Calculated properties

WC run on orthorhombic AuPd2V in Fmmm finished: density of states within about 0.4 eV of the Fermi level = 0.762 states/eV per atom, largest spin moment on one atom = 1.722 μB
HSE06 run on monoclinic MnNa2ScSe4 in P2/m finished: density of states within about 0.4 eV of the Fermi level = 0.155 states/eV per atom, spin polarisation near the Fermi level = 94.92 %, largest spin moment on one atom = 4.291 μB